Simulation summary

## MnCoB<sub>4</sub> (manganese cobalt boride) in Pmm2
DFT-PBEsol results
θ<sub>D</sub> from elastic constants: 903.9 K

## MoSeTe in P-3m1, two-dimensional structure, 1 ML
PBE+SOC results
remark: doubtful
conduction band minimum below the vacuum level: 3.46 eV

## TiGe2O6 in C2/c
DFT (LDA) results
remark: doubtful: it includes the strain energy of another functional's geometry
ΔH<sub>f</sub>: -2.39 eV per atom

## Li<sub>2</sub>TaNbO<sub>6</sub> (lithium tantalum niobium oxide) in R3, neutral tantalum-on-niobium antisite (Ta<sub>Nb</sub>), 40 atoms per supercell, pure elements as reference
SevenNet-l3i5 (machine-learned potential) results
ΔE<sub>f</sub>: -1.18 eV

## wurtzite aluminum nitride (10-10) surface in P6<sub>3</sub>mc, 5.4 Å thick film
r2SCAN+D3(BJ) results
VBM depth below vacuum: 5.92 eV
experimental value: AlN (P63mc): ionisation energy = 9.5 eV (air-exposed epitaxial film, unchanged after sputter and anneal, synchrotron ARUPS)

## Ca<sub>6</sub>SnGeO<sub>2</sub> in P4/mmm
HSEsol results
computed band-gap energy: 0.37 eV

## Si<sub>3</sub>Ge<sub>5</sub> in P-43m
DFT-PBE results
aggregate shear-wave velocity V<sub>S</sub>: 3.580 km/s
θ<sub>D</sub> from elastic constants: 416.3 K

## CuZn intermetallic in R-3m, (11-20) slab, 7.9 Å thick film
DFT-r2SCAN results
γ<sub>surf</sub>: 1.43 J m⁻²

## Ni<sub>2</sub>GaSb (nickel gallium antimonide) in Pmn2<sub>1</sub>, (100) slab, 7.3 Å thick film
DFT-PBE results
remark: doubtful: it includes the strain energy of another functional's geometry
γ<sub>surf</sub>: 1.07 J m⁻²

## TaNi<sub>3</sub> intermetallic in Pmmn, (100) slab, 8.4 Å thick film
WC results
remark: doubtful: it includes the strain energy of another functional's geometry
γ<sub>surf</sub>: 2.54 J m⁻²

## orthorhombic La-123
DFT-PBE results
remark: doubtful
DOS within ~0.4 eV of E<sub>F</sub>: 0.359 states/eV per atom

## WMo<sub>3</sub>Te<sub>8</sub> (tungsten molybdenum telluride) in Pm
DFT (LDA) results
V/N: 24.6 Å³/atom

## GeSi<sub>2</sub>N<sub>4</sub> in P2<sub>1</sub>/m
MACE-MPA-0 (machine-learned potential) results
V/N: 11.2 Å³/atom

## Al<sub>3</sub>P<sub>2</sub>As in Pmn2<sub>1</sub>
DFT-PBE results
hole conductivity effective mass (directional harmonic mean): 0.403 m_0
isotropic shear modulus μ (Hill approximation): 44.63 GPa
Young's modulus (Voigt–Reuss–Hill average): 112.3 GPa

## PdAu intermetallic in Pm-3m, (110) slab, 9.1 Å thick film
EAM (force field) results
γ<sub>surf</sub>: 1.24 J m⁻²

## Fe<sub>4</sub>Co intermetallic in C2/m, (001) slab, 10.3 Å thick film
DFT-r2SCAN results
remark: doubtful: it includes the strain energy of another functional's geometry
γ<sub>surf</sub>: 3.79 J m⁻²

## Pt<sub>2</sub>SSe<sub>2</sub>Te in P3m1, phosphorus incorporated on the sulfur sublattice (P<sub>S</sub>), sublattice concentration 1/4
LDA+SOC results
DOS within ~0.4 eV of E<sub>F</sub>: 0.287 states/eV per atom

## B19 WIr in Pmma, (100) surface, 11.1 Å film
PET-OMAD-S (machine-learned potential) results
γ<sub>surf</sub>: 2.84 J m⁻²

## galena (lead sulfide) in Fm-3m, neutral lead-on-sulfur antisite (Pb<sub>S</sub>), cell size N<sub>atoms</sub> = 54
DFT-PBEsol results
mean outward displacement of first-shell atoms from the defect site: 0.115 angstrom
largest displacement magnitude among host-lattice atoms: 0.115 angstrom

## CoNiB (cobalt nickel boride) in Ima2, (010) slab, 7.5 Å thick film
DFT-PBE results
workfunction: 4.28 eV

## YAl<sub>2</sub>N<sub>3</sub> (yttrium aluminum nitride) in P-3m1
DFT-PBEsol results
V/N: 10.4 Å³/atom

## GeSi<sub>13</sub> in R3m, neutral vacancy on the silicon sublattice (V<sub>Si</sub>) (site 2 of 13), cell size N<sub>atoms</sub> = 42
DFT-PBEsol results
net magnetic moment of the simulation cell (spin only): 0.093 Bohr magnetons
largest on-site spin moment: 0.010 Bohr magnetons

## hexagonal yttrium oxide in P-3m1, nitrogen incorporated on the oxygen sublattice (N<sub>O</sub>) (6-fold site), +1% (0001) epitaxial strain, dopant fraction 1/18
DFT-PBE results
lattice constant a: 3.705 angstrom
cell length c: 5.852 angstrom
average distance from the impurity site to the 6 nearest atoms: 2.611 angstrom
relative variation of the volume per atom: 0.254 %

## Pb<sub>3</sub>HgSeTe<sub>3</sub> (010) surface in Amm2, 12.1 Å thick film
DFT-PBE results
VBM depth below vacuum: 4.62 eV

## Hf<sub>2</sub>TiSnO<sub>8</sub> (hafnium titanium tin oxide) in Cm
DFT-PBEsol results
remark: doubtful
hole conductivity effective mass (directional harmonic mean): 6.668 m_0

## IrCo<sub>4</sub> intermetallic in C2/m, (001) slab, 10.7 Å thick film
DFT-PBE results
average distance from each atom to its closest neighbor: 2.466 angstrom
geometric slab thickness excluding atomic radii: 9.554 angstrom
min. internuclear distance: 2.446 angstrom

## MgAl2H8 in P-3m1, sheet, 3 layers
PBE+D3(BJ) results
VBM depth below vacuum: 7.74 eV

## GeAsSe in Pnna, two-dimensional structure, thickness of 2 layers
revPBE+D3(BJ) results
conduction band minimum below the vacuum level: 3.69 eV

## CoB, (100) film, about 8 Å thick, with Mn for the outermost Co
DFT-PBE results
workfunction: 3.55 eV

## Ta<sub>2</sub>V<sub>3</sub>CN<sub>4</sub> (110) surface in I4/mmm, 8.4 Å thick film
DFT-PBE results
DOS within ~0.2 eV of E<sub>F</sub>: 0.592 states/eV per atom

## PdSn4 in Ccce, (001) surface, 9.8 Å film
DFT (LDA) results
remark: doubtful
DOS within ~0.2 eV of E<sub>F</sub>: 0.585 states/eV per atom

## YSc2AlN4 in Pmmm
WC results
computed energy of the lowest unoccupied state relative to the highest occupied state: 0.133 eV